crystal, system, theory, remark, result
amorphous In-Ga-Zn oxide (In:Ga:Zn = 2:1:2), "In atom (bonded to 6 O at 2.08 to 2.63 Å), defect-free, quenched sample 2", HSE06 on r2SCAN geometries, "such values missed their lab check, which had only other elements; a learned potential made the glass", nuclear quadrupole interaction constant C_Q(¹¹⁵In) -137 MHz
wet-etch step in which aqueous HF2⁻ with NH4⁺ cleaves the Ge-Ge bond of Ge(GeH3)(OH)2-GeH3 (cluster model of Ge), "direct reaction with 1 M pre-associated etchant without forming an adduct, 3 extra explicit solvent waters", r2SCAN-D4/SMD//B3LYP-D4, this method missed its lab check; ωB97M-V's barriers for Ge and SiGe are far above those from measured etch rates, activation free energy at 25 °C (largest rise from the reactants or any earlier minimum) 115.5 kJ mol⁻¹; log10(k_Eyring/s⁻¹) per bond at 25 °C with 1 mol/L pre-associated etchant -7.4
Sn on W's site in amorphous W4N, mean over sites, r2SCAN, a learned potential made the glass, Sn Bader charge -0.06 e; atoms-in-molecules (AIM) volume of Sn 17.8 Å³; local magnetic moment of Sn 0.0 Bohr magnetons; nearest-neighbor distance of Sn 2.58 angstrom
the reaction SiHOCH(CH3)2* → CH3CH(CH3)O* + SiH* on Si-terminated C54-TiSi2(111), -, rev-vdW-DF2, not checked against measurements, reaction energy for separately adsorbed reactants and products 0.14 eV